Simulation summary

Compound & System & Theory & Remark & Result \\
\hline
P in place of Si at the interface of IrSi(001) on Si(111) & 1.3×10¹⁴ per cm² & HSE & the contact is strongly strained; the reference site may not be converged; an idealized interface; the same calculation in r2SCAN failed its lab check & dopant segregation energy (interface minus Si bulk) -0.86 eV; interfacial segregation energy relative to bulk IrSi -0.65 eV; partitioning energy (bulk IrSi minus bulk Si) -0.21 eV \\
PtSi(110)/Si0.5Ge0.5(111) interface with Ga substituted for Ge or Si & 1.25×10¹⁴ atoms/cm² & HSE & an idealized interface; the same calculation in r2SCAN failed its lab check & interfacial segregation energy relative to bulk Si0.5Ge0.5 -1.04 eV; interfacial segregation energy relative to bulk PtSi 0.07 eV; partitioning energy (bulk PtSi minus bulk Si0.5Ge0.5) -1.11 eV \\
F as an interstitial at the interface of Si0.75Ge0.25 on Si(110) & 0.6×10¹⁴ per cm² & r²SCAN & the alloy is an ordered stand-in & dopant segregation energy (interface minus Si bulk) -0.07 eV; interfacial segregation energy relative to bulk Si0.75Ge0.25 0.01 eV \\
Sb_Si at the NiSi2(110)/Si(110) interface & 1.59×10¹⁴ atoms/cm² & r²SCAN & a nearly equal site gives another shift; an idealized interface; this method failed its lab check & dopant segregation energy (interface minus Si bulk) -0.51 eV; interfacial segregation energy relative to bulk NiSi2 -1.29 eV; partitioning energy (bulk NiSi2 minus bulk Si) 0.77 eV; ΔSBH for electrons (doped − undoped) -0.12 eV \\